NH3 attack on a Ge(SiH3)(OH)2-SiH3 cluster representing SiGe with Ge–Si bond rupture in aqueous medium, adduct-free direct pathway, 1 M etchant, 3 added explicit waters by ωB97M-V/SMD//B3LYP-D4 (remark: this method missed its lab check; no saddle was found, so a constrained structure stands in for it) => electronic energy of the first transition state relative to the separated reactants (Ge-N forms and Ge-Si breaks) 74.5 kJ/mol
Si–H bond-breaking reaction of SiH2F-H with water in the aqueous phase, associative mechanism, in pure water, 3 extra water molecules treated explicitly by ωB97M-V/SMD//B3LYP-D4 (remark: this method missed its lab check; no saddle was found, so a constrained structure stands in for it) => electronic energy of the first transition state (Si-O bond formation) relative to the separated reactants -12.2 kJ mol⁻¹
aqueous cleavage of the Si-F bond of Si(OSiH3)3-F (a cluster model of fluorinated SiO2) by HO2⁻ (keeping its O-O bond), 1 M etchant, 3 more waters treated explicitly, associative channel by ωB97M-V/SMD//B3LYP-D4 (remark: this method missed its lab check; the vibrations don't confirm a saddle) => electronic energy of the first transition state (Si-O bond formation) relative to the separated reactants -45.7 kJ mol⁻¹
H3PO4 attack on a GeF3-OGe(OH)3 cluster representing GeO2 with Ge–O bond rupture in aqueous medium, 1 M etchant, 3 more waters treated explicitly, associative channel by ωB97M-V/SMD//B3LYP-D4 (remark: this method missed its lab check; no saddle was found, so a constrained structure stands in for it) => TS1 electronic energy relative to infinitely separated reactants (Ge-O bond forming, H transferring) -54.6 kJ mol⁻¹
the aqueous cleavage of the Si-H bond of SiF3-H by F⁻, 3 further explicit waters, etchant at 1 mol/L, associative path by ωB97M-V/SMD//B3LYP-D4 (remark: this method missed its lab check; no saddle was found, so a constrained structure stands in for it) => electronic energy of the first transition state (Si-F bond formation) relative to the separated reactants -20.3 kJ mol⁻¹
the aqueous cleavage of the Si-Si bond of SiH2(SiH3)-SiH3 (a cluster model of silicon) by water (helped by F⁻), 3 further explicit waters, etchant at 1 mol/L, direct path with no adduct by ωB97M-V/SMD//B3LYP-D4 (remark: this method missed its lab check; no saddle was found, so a constrained structure stands in for it) => electronic energy of the first transition state relative to the separated reactants (Si-O forms, Si-Si breaks and H transfer) 63.2 kJ/mol
the aqueous cleavage of the Si-Ge bond of SiH2(GeH3)-GeH3 (a cluster model of SiGe) by water (helped by F⁻), 3 further explicit waters, etchant at 1 mol/L, direct path with no adduct by ωB97M-V/SMD//B3LYP-D4 (remark: this method missed its lab check; no saddle was found, so a constrained structure stands in for it) => electronic energy of the first transition state relative to the separated reactants (Si-O forms, Si-Ge breaks and H transfer) 43.7 kJ/mol
hydrolysis of the Si–Br bond in SiH2(SiH3)–Br (a cluster model of halogen-etched silicon) in aqueous solution, associative mechanism, in pure water, 3 extra water molecules treated explicitly by ωB97M-V/SMD//B3LYP-D4 (remark: this method missed its lab check; no saddle was found, so a constrained structure stands in for it) => electronic energy of the first transition state (Si-O bond formation) relative to the separated reactants -17.1 kJ mol⁻¹
aqueous cleavage of the Si-O bond of SiF2-O in the ring SiF2O(SiH2O) (a cluster model of strained SiO2) by F⁻, 1 M etchant, 3 more waters treated explicitly, associative channel by ωB97M-V/SMD//B3LYP-D4 (remark: this method missed its lab check; no saddle was found, so a constrained structure stands in for it) => electronic energy of the first transition state (Si-F bond formation) relative to the separated reactants -24.0 kJ mol⁻¹
the aqueous cleavage of the Ge-Si bond of Ge(SiH3)(OH)2-SiH3 (a cluster model of SiGe) by H3PO4, 3 further explicit waters, etchant at 1 mol/L, direct path with no adduct by ωB97M-V/SMD//B3LYP-D4 (remark: this method missed its lab check; no saddle was found, so a constrained structure stands in for it) => electronic energy of the first transition state relative to the separated reactants (Ge-O forms, Ge-Si breaks and H transfer) 92.7 kJ/mol
aqueous cleavage of the Si-O bond of SiF2-O in the ring SiF2O(SiH2O) (a cluster model of strained SiO2) by water, associative mechanism, in pure water, 3 extra water molecules treated explicitly by ωB97M-V/SMD//B3LYP-D4 (remark: this method missed its lab check; no saddle was found, so a constrained structure stands in for it) => electronic energy of the first transition state (Si-O bond formation) relative to the separated reactants -17.0 kJ mol⁻¹
aqueous InCl2(H2O)-SbH2 + OH⁻ reaction (In–Sb cleavage, InSb cluster model), 1 M etchant, +3 explicit H2O, hydrolytic cleavage by ωB97M-V/SMD//B3LYP-D4 (remark: this method missed its lab check; no saddle was found, so a constrained structure stands in for it; includes the metal's uptake of water; the metal may hold too few waters) => electronic energy of the first transition state relative to the separated reactants (In-Sb breaks) -4.2 kJ/mol
aqueous cleavage of the Si-O bond of SiH3-OSiH3 (a cluster model of hydrogen silsesquioxane) by acid hydrolysis with H3O⁺, 1 M etchant, 3 more waters treated explicitly, associative channel by ωB97M-V/SMD//B3LYP-D4 (remark: this method missed its lab check; no saddle was found, so a constrained structure stands in for it; probably too high, as the hydronium must stay beside the bond) => electronic energy of the first transition state (Si-O bond formation) relative to the separated reactants 15.7 kJ mol⁻¹
aqueous cleavage of the Ga-O bond of Ga(OH)2(H2O)-OZn(OH)(H2O)2 (a cluster model of an oxide of In, Ga, Zn or Sn, such as IGZO or ITO) by oxalic acid, extra explicit waters: 3, etchant: 1 M, path: new group binds to the metal first by ωB97M-V/SMD//B3LYP-D4 (remark: this method missed its lab check; the vibrations don't confirm a saddle; includes the metal's uptake of water; the metal may hold too few waters; forms with a further bridge, which can be much lower, were left out) => electronic energy of the first transition state (Ga-O bond formation) relative to the separated reactants -102.0 kJ mol⁻¹
the aqueous oxidation of the Ge-H bond of Ge(SiH3)2F-H (a cluster model of SiGe) by HO2⁻, 3 further explicit waters, etchant at 1 mol/L, multistep oxidation by ωB97M-V/SMD//B3LYP-D4 (remark: this method missed its lab check; no saddle was found, so a constrained structure stands in for it) => electronic energy of the first transition state (Ge-O bond formation) relative to the separated reactants -30.9 kJ mol⁻¹
Ge-Ge bond cleavage in GeHF2-GeH3 (a cluster model of germanium) by HF2⁻ in aqueous solution, 1 M etchant, 3 more waters treated explicitly, associative channel by ωB97M-V/SMD//B3LYP-D4 (remark: this method missed its lab check; no saddle was found, so a constrained structure stands in for it) => TS1 electronic energy relative to infinitely separated reactants (Ge-F bond forming, H transferring) -25.9 kJ mol⁻¹